Calculated properties

According to LDA, AlB7Sb8 (Imm2) (remark: doubtful: it includes the strain energy of another functional's geometry) has a mixing energy relative to AlSb and BSb in the P42/mnm structure of 97.32 meV atom⁻¹.